First-principles data

LaMoO3 in Pnma, temperature: 300 by Boltzmann equation in r²SCAN+U (remark: without scattering by spins) => mean lattice thermal conductivity in r2SCAN+U at 300 K 5.21 W/(m K), lattice thermal conductivity in its worst direction at 300 K by the Boltzmann equation in r2SCAN+U 4.98 W/(m K), ratio of the best direction's lattice thermal conductivity to the worst's at 300 K by the Boltzmann equation in r2SCAN+U 1.09